DFT results

amorphous 67.5SiO₂–24.5B₂O₃–7.9P₂O₅ (mol%)
functional: r2SCAN+rVV10
remark: a learned potential made the glass
Cahill–Pohl κ_min at 300 K: 0.95 W/(m·K)
high-temperature minimum thermal conductivity (Cahill model): 1.1 W/(m·K)
longitudinal sound velocity: 4.94 km s⁻¹
v_T: 2.99 km s⁻¹

a-Ge₄₀Se₅₂Te₈
functional: r2SCAN+rVV10
remark: a learned potential made the glass; its conductivities tend to be high
Cahill–Pohl κ_min at 300 K: 0.31 W/(m·K)
high-temperature minimum thermal conductivity (Cahill model): 0.31 W/(m·K)
longitudinal sound velocity: 2.49 km s⁻¹
v_T: 1.38 km s⁻¹

a-Ge₃₃Se₆₇
functional: r2SCAN+rVV10
remark: a learned potential made the glass; its conductivities tend to be high
Cahill–Pohl κ_min at 300 K: 0.26 W/(m·K)
high-temperature minimum thermal conductivity (Cahill model): 0.26 W/(m·K)
longitudinal sound velocity: 2.23 km s⁻¹
v_T: 1.20 km s⁻¹

amorphous Zn61Sn32Al7 oxide
functional: r2SCAN+rVV10
remark: a learned potential made the glass
Cahill–Pohl κ_min at 300 K: 0.98 W/(m·K)
high-temperature minimum thermal conductivity (Cahill model): 1.1 W/(m·K)
longitudinal sound velocity: 5.31 km s⁻¹
v_T: 2.64 km s⁻¹

a-Ag₂₅Se₇₅
functional: r2SCAN+rVV10
remark: a learned potential made the glass; its conductivities tend to be high
Cahill–Pohl κ_min at 300 K: 0.34 W/(m·K)
high-temperature minimum thermal conductivity (Cahill model): 0.34 W/(m·K)
longitudinal sound velocity: 2.66 km s⁻¹
v_T: 1.30 km s⁻¹

a-Si₄₂Se₅₈
functional: r2SCAN+rVV10
remark: a learned potential made the glass; its conductivities tend to be high
Cahill–Pohl κ_min at 300 K: 0.32 W/(m·K)
high-temperature minimum thermal conductivity (Cahill model): 0.33 W/(m·K)
longitudinal sound velocity: 2.68 km s⁻¹
v_T: 1.54 km s⁻¹

amorphous 72.9Nb₂O₅–14Ga₂O₃–13.1TiO₂ (mol%)
functional: r2SCAN+rVV10
remark: a learned potential made the glass; the cells have voids
Cahill–Pohl κ_min at 300 K: 0.87 W/(m·K)
high-temperature minimum thermal conductivity (Cahill model): 0.96 W/(m·K)
longitudinal sound velocity: 4.77 km s⁻¹
v_T: 2.65 km s⁻¹

amorphous 61.4SnO₂–13.6Al₂O₃–25ZnO (mol%)
functional: r2SCAN+rVV10
remark: a learned potential made the glass
Cahill–Pohl κ_min at 300 K: 1.1 W/(m·K)
high-temperature minimum thermal conductivity (Cahill model): 1.2 W/(m·K)
longitudinal sound velocity: 5.64 km s⁻¹
v_T: 2.91 km s⁻¹